Computed values

| Formula | Symmetry | Case | Method | D(E) averaged from about 0.2 eV below to about 0.2 eV above EF [states/eV per atom] | Strain energy per atom [meV per atom] | avg. in-plane stress (+ = tension) [GPa] |
|---|---|---|---|---|---|---|
| orthorhombic RuPd2Ni3Si3 | No. 38 | -1.5% isotropic strain within the (001) plane | revPBE | 0.483 | 4.560 | -3.883 |